Calculated properties

Li2InSbSe4 in I-4m2 | GGA-PBEsol (remark: doubtful: the cell and its end members may not have kept one structure) | mixing enthalpy with respect to I41/amd LiInSe₂ and I41/amd LiSbSe₂ 1.109 meV/atom